DFT results

KYCu2O4 in P4/mmm / r2SCAN / magnetization M 0.00 μ_B/atom
CoThP in Pnma, no. 62 / r2SCAN / magnetization M 0.00 μ_B/atom
NiZn3 in Fm-3m / r2SCAN / magnetization M 0.00 μ_B/atom
Cr₂NiSe₄ in C2/m, no. 12 / r2SCAN / magnetization M 0.00 μ_B/atom
BaAu₂S₄O₁₆ in C2/m, no. 12 / r²SCAN+rVV10 / magnetization M 0.00 μ_B/atom
SnCaS₂ in Pm, no. 6 / r²SCAN+rVV10 / magnetization M 0.00 μ_B/atom
MoPtS in P4/nmm, no. 129 / r²SCAN+rVV10 / magnetization M 0.00 μ_B/atom
Li₂SO₄·H₂O in P1, no. 1 / r2SCAN / magnetization M 0.00 μ_B/atom
CsCl-type AgYb / r²SCAN+rVV10 / magnetization M 0.00 μ_B/atom
Al₂Pt₂NiCa in Cmmm, no. 65 / r2SCAN / magnetization M 0.00 μ_B/atom
LiSb3O4Cl2 in Amm2 / r²SCAN+rVV10 / magnetization M 0.00 μ_B/atom
CaBa₂O₂I₂ in I4/mmm, no. 139 / r²SCAN+rVV10 / magnetization M 0.00 μ_B/atom